1. La3YO6 (Cm): LDA CBM effective mass 1.20 m_0
2. Mn4CoCu7Al4 (P-43m): MACE-MPA-0 (machine-learned potential) Hill shear modulus 52.19 GPa, E_VRH 137.2 GPa, frequency of the highest optical mode at Γ in the computed cell 295.2 cm⁻¹, enthalpy of mixing ΔH_mix from the Fm-3m end members MnCo2Al and MnCu2Al 5.555 meV/atom, Hill-averaged Poisson ratio 0.315
3. cubic potassium bismuthide (Fm-3m), neutral Cu interstitial defect (Cu_i), K-rich environment, 32 atoms per supercell: r2SCAN (remark: doubtful) E_f 1.97 eV
4. CsC2O2 (C2/m): HISS computed largest Eg near the Fermi energy 4.745 eV, computed HOMO-LUMO gap 4.745 eV
5. V3SbRh12 (Im-3m): PET-OMAD-S (machine-learned potential) speed of sound (shear waves, polycrystal) 3.517 km/s, Debye temperature (elastic) 487.2 K
6. Sc2Te3 (P21/m), (010) surface, 6.1 Å film: PBEsol surface energy γ 0.71 J m⁻²
7. ZrMo2Se6 (P-31c): rev-vdW-DF2 computed E_gap 0.00 eV
8. Rb3NaRu2O8 (P-3m1), Cl substituting for O (2-fold site), 1 in 24: RS-DDH (remark: doubtful) computed largest Eg near the Fermi energy 3.709 eV, computed HOMO-LUMO gap 3.709 eV
9. Sn5Ge6C (Cm), neutral Sn on the Ge site (Sn_Ge) (site 5 of 6), calculated in a cell of 36 atoms: optB88-vdW D(E) averaged from about 0.4 eV below to about 0.4 eV above EF 0.136 states/eV per atom
10. Nb4W3Mo4, (110) slab, around 9 Å in thickness, indices relative to the ordered structure's axes: MS0 computed E_gap 0.00 eV
11. Pd2NiF8(100) (C2/m), t_film = 4.5 Å: HSE06 (remark: not the ground state) D(E) averaged from about 0.2 eV below to about 0.2 eV above EF 0.142 states/eV per atom, spin polarization around the Fermi energy -94.83 %, largest local spin magnetic moment μ_spin 0.950 μ_B
12. Ba2MgAu(110) (P4/mmm), t_film = 8.5 Å: r2SCAN D(E) averaged from about 0.2 eV below to about 0.2 eV above EF 1.127 states/eV per atom
13. K2TiRuO6 (Fm-3m), neutral B interstitial, 40-atom cell: HSE12s D(E) averaged from about 0.4 eV below to about 0.4 eV above EF 0.259 states/eV per atom
14. VO, (11-20) film, about 9 Å thick, with Se for the outermost O: PBEsol D(E) averaged from about 0.2 eV below to about 0.2 eV above EF 0.764 states/eV per atom, spin polarization around the Fermi energy 0.14 %, largest local spin magnetic moment μ_spin 0.216 μ_B
15. Li2PbGeS3Se(010) (Cm), t_film = 18.4 Å: PBEsol valence band maximum below the vacuum level 5.08 eV
16. Mg2SeI2, Se-site Te (Te_Se) in a sheet, 1/9 substitution: r2SCAN E_vac − E_CBM 3.28 eV
17. CaMg3O12 (C2): HSE06 density 3.131 g/cc, average nearest-neighbor distance 1.609 Å, lattice constant a 12.22 Å, b 5.355 Å, length of lattice vector c 5.535 Å, conventional unit-cell parameter β 116.7 degrees
18. HgZnS2 (R3m), neutral S vacancy defect (v_S) (next to 1 Hg and 3 Zn), 28 atoms per supercell, pure elements as reference: HSE06 (remark: doubtful: two programs disagree under PBEsol) E_f 2.10 eV
19. Co4Al2Si3Ge (Cm): PET-OMat-S (machine-learned potential) bulk modulus 161 GPa
20. Co4B6O13 (I-43m), Co-site Cu (Cu_Co), 1/8 substitution: rMS-RPBEl (remark: not the ground state) net spin magnetisation per cell 22 μ_B, largest local spin magnetic moment μ_spin 2.688 μ_B
21. Fe2Ir9Rh (P4/mmm): MS0 D(E) averaged from about 0.4 eV below to about 0.4 eV above EF 0.986 states/eV per atom, spin polarization around the Fermi energy 16.25 %, largest local spin magnetic moment μ_spin 2.990 μ_B
22. Ru2IrCo4 (R3m), (11-20) surface, 6.5 Å film: r2SCAN D(E) averaged from about 0.2 eV below to about 0.2 eV above EF 1.062 states/eV per atom, spin polarization around the Fermi energy -27.38 %, largest local spin magnetic moment μ_spin 2.137 μ_B
23. GeO2 (germanium dioxide) (C2/m), (001) facet, t_film = 15.1 Å: rigid-ion Morse (force field) surface energy γ 1.44 J m⁻²
24. Zr2MoGe2 (P4/mbm), (100) surface, 10.2 Å film: LDA (remark: doubtful: it includes the strain energy of another functional's geometry) surface energy γ 2.61 J m⁻²
25. Pt5PdSe12 (C2/m): r2SCAN+D3(BJ) lattice constant a 6.416 Å, b 11.11 Å, length of lattice vector c 11.17 Å
26. In3Ga3As4Sb2 (Pm), Te substituting for As (site 4 of 4), 1 in 8: r2SCAN (remark: doubtful) substitution energy 0.39 eV
27. MnCr2TeO8 (Cmmm): r2SCAN+rVV10 (remark: not the ground state) average volume per atom 10.1 Å³/atom
28. Sr3Bi2 (tristrontium dibismuthide) (P-3m1): PBEsol average volume per atom 39.2 Å³/atom
29. TiW (Cmme), (110) surface, 6.4 Å film: EAM (force field) surface energy γ 2.19 J m⁻²
30. Rb2OsF2Cl4 (C2/m): TPSSh computed HOMO-LUMO gap 1.474 eV, largest local spin magnetic moment μ_spin 1.591 μ_B
31. Fe6PtPdNi2(110) (P4mm), t_film = 3.7 Å: r2SCAN average nearest-neighbor distance 2.424 Å, separation of the film's two opposite outermost atomic planes 2.293 Å, minimum nearest-neighbour distance 2.321 Å
32. ZnHg2SSe2 (Cmc21): PBEsol average volume per atom 25.3 Å³/atom